PBE+rVV10L gives K2NaAsCl6 (Fm-3m, cubic) (at 1 GPa) an electron band mass of 0.52 mₑ. PBE gives Mg3Cd2O5 (I4/mmm) (+1.2% biaxial strain in the (100) plane) an electron band mass of 0.23 mₑ. PBE predicts that Li$_{2}$TaNbO$_{6}$ (No. 83) has an electron band mass of 0.45 mₑ. PBE+D3(BJ) gives CdSnO2 (P4/nmm) (on the lattice of MgSnO2) (remark: doubtful) an electron band mass of 0.45 mₑ. PBEsol predicts that ScInAl$_{2}$N$_{4}$ (No. 123) (remark: doubtful) has an electron band mass of 0.26 mₑ. GFN1-xTB (tight binding) gives TiSi$_{5}$N$_{8}$ (No. 82) an electron band mass of 3.92 mₑ. optB88-vdW predicts that Ba$_{2}$ZrPbO$_{6}$ (No. 225) has an electron band mass of 0.37 mₑ. GLLB-SC gives PbCdSe$_{2}$ (No. 156) an electron band mass of 0.40 mₑ. LDA gives Ag2ZnSnS4 (Pmn21) an electron band mass of 0.10 mₑ. SCAN gives WMo$_{3}$S$_{3}$Te$_{5}$ (No. 8) ([010], [001] shear strain component = +3.6%) an electron band mass of 0.61 mₑ. PBE gives Rb$_{2}$N$_{2}$O$_{3}$Se$_{2}$S (No. 6) (biaxially strained by -0.8% in the (001) plane) (remark: doubtful) an electron band mass of 1.21 mₑ. In the lab, unstrained ZnSe (F-43m) shows an electron mass of 0.16 m_e (zone-centre band edge, estimated for 0 K). GLLB-SC gives ZnSe (-1.2% axial strain in the [110] direction) an electron band mass of 0.12 mₑ.